1. CsAgSiAs2 (Cmme, orthorhombic): r2SCAN+rVV10 E_form -0.36 eV/atom
2. yttrium bismuthide (P63/mmc, hexagonal): r2SCAN+rVV10 volume 32.0 Å³ per atom
3. WNiRhPt3 (Cmcm, orthorhombic): r2SCAN Pt 5d orbital occupancy per atom 8.9, Pt 5d-band center vs. EF (occupied states) -3.88 eV
4. YMnSb3 (Pbcm, orthorhombic): HSE06 theoretical band gap 0.00 eV
5. Ag5AuIn2 (Pbam): r2SCAN NN Au–In separation 2.89 angstrom, minimum Ag–Ag interatomic distance 2.92 angstrom
6. YMgIn (P-62m, hexagonal): r2SCAN electronic DOS at the Fermi energy 0.13 per eV per atom
7. PtCu4Au2 (I4/mmm, tetragonal): r2SCAN Pt 5d partial density of states at the Fermi level per eV per Pt atom 0.26, Cu 3d partial density of states at the Fermi level per eV per Cu atom 0.14, Au 5d partial density of states at the Fermi level per eV per Au atom 0.079
8. Ba3Rh7In2 (R-3m): r2SCAN E_form -0.33 eV/atom
9. C16H18BrNO4 (P21): r2SCAN+rVV10 n-type DOS effective mass 11 m_e, conduction-band effective DOS at 300 K 8.8e+20 cm^-3, E_CB2 − E_CB1 0.10 eV, effective mass of a hole (m*h) 11 m_e, m*_DOS,h 6.3 m_e, NV (300 K) 4e+20 cm^-3
10. La2Rh3Sb2 (I213, cubic): r2SCAN B0 76 GPa
11. C14H17N3O4S (P-1): r2SCAN+rVV10 splitting of the top two valence bands 0.28 eV
12. KAt (Fm-3m): r2SCAN+rVV10 volume 46.3 Å³ per atom